| compound | space group | theory | result |
|---|---|---|---|
| InCuAgHf | F-43m | r2SCAN meta-GGA | ρ 10.98 g cm⁻³; ⟨d_NN⟩ 2.837 Å; lattice parameter a 6.552 Å; mean distance d_avg of the 8 nearest atoms from the Hf site 2.837 Å |
| SnMo2CGe2 | I-4m2 | DFT-LDA | mean atomic volume 18.7 Å³/atom |